DFT results

Crystal, Symmetry, Case, Theory, Remark, Result
Si dangling bond (backed by three N) near the interface of SiO2 on Si3N4 (model 2), -, "a-Si3N4 side of interface 1, d = 5.4 Å", TASK, one site in one model; a metastable level in HSE06; the defect moves or rebonds away from this site; the same calculation in HSE06 missed its lab check, (0/-1) charge transition level above the VBM of amorphous Si3N4 0.77 eV
reaction cyclo[CH(SiI3)CHCHCHCH]* → cyclo[CH(SiI2)CHCHCHCH]* + I* on Si-terminated C49-TiSi2(021) (axes a < c < b), -, -, harmonic transition-state theory on optB88-vdW//rev-vdW-DF2, the same calculation in rev-vdW-DF2 missed its lab check on barriers, "log10 k_fwd (s⁻¹) at 200 °C 7.7; log10 k_fwd (s⁻¹) at 300 °C 8.6; log10 k_fwd (s⁻¹) at 400 °C 9.2; log10 kb (s⁻¹ per site, unit coverages) at 300 °C 1.3; log10 of the probability of reaction per surface impingement from the gas at 300 °C -0.1"
Si dangling-bond defect of the Si_2O≡Si type near the interface of HfO2 on Si(001), -, "0.4 Å into the Si from interface 1, the upper (001) face of Si against HfO2, total charge +1, reaction: among the atoms of Si-H + H in a bond of the channel, a step that breaks Si-H, Si-O and Si-H and forms Si-Si, Si-H, O-H and Hf-O", DFT-HSE06, one path at one site in one model; not checked against measurements, "E(initial) w.r.t. isolated neutral DB + gas-phase H2 + hole at E_VBM(Si) -2.47 eV; energy of the final configuration relative to an isolated uncharged dangling bond, H2 in vacuum and a hole at the valence-band maximum of silicon -1.68 eV"
an isolated pair of neutral He and Cs atoms, -, "lowest electronic state found, classical scattering by the repulsive part of the potential, by centre-of-mass energy", scalar-relativistic ωB97M-V, not checked against measurements, σMT(E = 100 eV) 2.07 Å²; σMT(E = 300 eV) 1.01 Å²; σMT(E = 1000 eV) 0.392 Å²; σMT(E = 3000 eV) 0.146 Å²
second transition state in the aqueous cleavage of the Si-O bond of Si(OH)3-OAl(OH)3⁻ (a cluster model of a silicate of Al) by HF with H3O⁺, -, "3 further explicit waters, etchant at 1 mol/L, its parts already together, associative path; at this point: 2 H transfers", ωB97M-V/SMD//B3LYP-D4, -, WBI(Si–O_leaving) 0.73; intrinsic atomic orbital partial charge on the central silicon atom 1.90 e; IAO-derived partial atomic charge on the O being displaced -1.07 e
"amorphous MoO3, OH coverage 4.1 nm⁻² (native MoOx model)", -, "tricarbonyl(2,3-dimethylbutadiene)ruthenium adsorbed, 1.46 nm² surface unit cell", rev-vdW-DF2//r²SCAN+rVV10, not checked against measurements; an electron probably moves on adsorption; one patch of a glass that a learned potential made, "molecular adsorption energy, E(surface + molecule) − E(surface) − E(molecule) -0.79 eV"
polar orthorhombic (Pca21) ZrO2 with S on 3.12% of the anion sites, -, "fully relaxed (zero stress), Zr32O62S2 supercell, single ferroelectric domain, Voigt axes 1 ∥ long lattice vector and 3 ∥ P counted from fluorite", DFT-r2SCAN, not checked against measurements, "piezoelectric charge coefficient (d33) -2.5 pm/V; piezoelectric charge coefficient (d31) -2.8 pm/V; piezoelectric charge coefficient (d32) -3.6 pm/V; piezoelectric charge coefficient (d15) -3.3 pm/V; piezoelectric charge coefficient (d24) 10.0 pm/V; d33,f of a substrate-clamped film along the c axis -4.62 pm/V"
the reaction SiHBr* → SiBr* + H* on Si-terminated hexagonal MoSi2(10-11), -, -, RPBE//rev-vdW-DF2, not checked against measurements, reaction energy with each species adsorbed separately -0.52 eV
clean W(100) surface, -, "one impact of a neutral 8 eV He atom, normal incidence, impact parameters 1.86 and 1.91 Å to two top-layer W atoms, slab at 0 K, depth measured from the topmost host atom, positive inward", r²SCAN molecular dynamics, "one trajectory, not a mean", instantaneous projectile kinetic energy (t = 22.8 fs) 1.31 eV; instantaneous projectile kinetic energy (t = 26.6 fs) 1.72 eV; instantaneous projectile kinetic energy (t = 41.2 fs) 3.59 eV; instantaneous projectile kinetic energy (t = 49.7 fs) 6.16 eV; instantaneous projectile kinetic energy (t = 53.4 fs) 6.53 eV; instantaneous projectile kinetic energy (t = 60.7 fs) 6.72 eV
Si4O5N2 on (001) silicon, -, "Si dangling bond (backed by three Si, a model of the Pb1 centre) near the interface, 1.0 Å into the Si from interface 2, total charge +1, reaction: Si-H → bare Si + H in a nearby bond", HISS, one path at one site in one model; the products have a lower arrangement; the same calculation in HSE06 missed its lab check, activation energy of the reverse reaction 0.35 eV
reaction Ru(CH3)Cp(CO)2* + O* → Ru(CH3)(CO)2* + cyclo[CH(O)CHCHCHCH]* on Ru(0001), -, -, rev-vdW-DF2, this method puts whole depositions too far uphill, reaction energy with each species adsorbed separately 0.50 eV
gas-phase dissociation HfCl2(OMe)⁺ → HfCl(OMe) + Cl⁺, -, -, ωB97M-V//ωB97X-D3(BJ), not checked against measurements; the spin-orbit correction may lower a closed shell slightly too much, ΔE of dissociation at 0 K 10.89 eV
the gas-phase reaction C6H5NH2 + Si(OCH3)(OSiH3)3 → Si(OH)(OSiH3)3 + C6H5NHCH3, -, second reactant: a molecular model of a methoxy group; surface modeled: silica, ωB97X-D3(BJ), -, activation entropy at 298 K and 1 bar relative to the separated reactants on the singlet surface -207.4 J/(mol K); change in zero-point energy on going from the free reactants to the singlet transition state 0.2 kJ mol⁻¹
H-terminated Si(111) (one H per top-layer Si atom), -, "C atom (in C5H9O2; bonded to H and 2 C) of reacted acetylacetone (enol) (turned into C5H9O2 (with H from the slab, on Si)), surface concentration Γ = 0.87 nm⁻²", r²SCAN ΔSCF on r²SCAN+rVV10 geometries, other products may be lower, "EB(C 1s) (adsorbate-free surface E_vac = 0, calibrated to one experimental line) 288.52 eV"
Hf(HCl)NCl2* fragmentation step giving HfNCl2* + HCl* on a HfN(100) slab with an Hf/N mixed termination, -, -, harmonic transition-state theory on optB88-vdW//rev-vdW-DF2, the same calculation in rev-vdW-DF2 missed its lab check on barriers; freeing the products takes more than this barrier; a reactant or product has no intact minimum, log10 k_fwd (s⁻¹) at 200 °C 11.9; log10 k_fwd (s⁻¹) at 300 °C 12.0; log10 k_fwd (s⁻¹) at 400 °C 12.1
H2S on GaN(0001) with 75% of top Ga sites capped by NH2 and 25% by NH3, -, 0.95 intact molecules per nm², r²SCAN+rVV10, not checked against measurements; the slab has an unscreened polarization field, "electronic adsorption energy ΔE_ads, exothermic negative -0.26 eV"
gas-phase reaction Si(CH3)2(N(CH3)2)2 + Si(OCH3)(OSiH3)3 → Si(CH3)2(OCH3)(N(CH3)2) + Si(OSiH3)3(N(CH3)2), -, second reactant: a molecular model of a methoxy group; surface modeled: silica, transition-state theory with Eckart tunneling on ωB97M-V//ωB97X-D3(BJ), "not checked against measurements; part of the path wasn't followed, so the barrier may be higher", common logarithm of the high-pressure limiting rate coefficient in cm³ molecule⁻¹ s⁻¹ at 100 °C -30.3; common logarithm of the high-pressure limiting rate coefficient in cm³ molecule⁻¹ s⁻¹ at 200 °C -28.0; common logarithm of the high-pressure limiting rate coefficient in cm³ molecule⁻¹ s⁻¹ at 300 °C -26.4; common logarithm of the high-pressure limiting rate coefficient in cm³ molecule⁻¹ s⁻¹ at 400 °C -25.3
vacant O site in low-density amorphous InGaZnO4 (mass density 5.53 g/cm³), -, "sample #6 (168 atoms), Fermi level at the CBM, relative to ½O2", DFT-r2SCAN, a learned potential made the glass; not checked against measurements, "E_f + Em (lowest formation energy, long-range migration barrier), q = +2 3.45 eV"
2H-WS2, P63/mmc, "Cl on S's site next to a vacancy of S, 2H polytype, at the measured lattice, charge -1, atom: W with 4 S at 2.37 to 2.39 Å and 1 Cl at 2.43 Å, 2.4 Å from the defect", DFT-r2SCAN, -, net Bader charge on W in the ground state 1.08 e; change in W Bader charge relative to the perfect crystal -0.28 e
polar orthorhombic (Pca21) ZrO2 with Sc on 6.25% of the cation sites and compensating vacancies on 1.56% of the O sites, -, "(001) film at +3% biaxial strain, one quasi-random Zr30Sc2O63 cell", DFT-PBEsol, not checked against measurements, theoretical band gap Eg (counting any defect levels) 3.44 eV
SiCl3OC(CH3)(CHC(CH3)(O))* → acac* + SiCl3* on the Si-terminated NiSi2(111) surface, -, acac: acetylacetonate, harmonic transition-state theory on RPBE//rev-vdW-DF2, "only an estimate, as no saddle converged", "log10 kb (s⁻¹ per site, unit coverages) at 300 °C -4.4; log10 of the probability of reaction per surface impingement from the gas at 300 °C -18.0"
host O atom near the interface of a-SiO2 on a-InGaZnO4, -, "6.3 Å into the amorphous InGaZnO4 from interface 2, total charge +1, reaction: O-H → H on another O, sought towards the channel's middle", HISS, one path at one site in one model; not checked against measurements, "Ea,fwd 0.10 eV; activation energy of the reverse reaction 0.08 eV; ΔE = E_final − E_initial 0.02 eV"
amorphous SiO2 with 4.1×10¹⁴ OH/cm², -, "reaction O-H* + HfCpCl3 → O-HfCl3* + CpH (HfCpCl3 = trichloro(cyclopentadienyl)hafnium) at a full inhibitor layer of acetic acid (bound by AcOH + OH* → C2H3O2* + H2O; 3.4 per nm²), less one molecule per cell,, supercell area 1.45 nm², p_gas = 10 Pa", transition-state theory on r²SCAN+rVV10, not checked against measurements; one patch of a glass that a learned potential made; the slab has a lower form; with estimated vibrations, "log10(A / s⁻¹) for the reaction from the adsorbed state at 250 °C 11.4; log10 of the first-order rate constant for reaction of the adsorbed species, in s⁻¹, at 250 °C -1.3"
gas-phase dissociation InMe(tBu)⁻ → InMe + tBu⁻, -, -, ωB97M-V//ωB97X-D3(BJ), not checked against measurements, ΔE of dissociation at 0 K 2.14 eV